DFT results

* Zr₂SnSSe₅ [Cm]: M06-HF calculated E_gap 5.0 eV
* Cs₂PbCrCl₆ [Fm3̄m], in the ferromagnetic phase: rMS-RPBEl (remark: doubtful: it includes the strain energy of another functional's geometry) E_form -1.4 eV per atom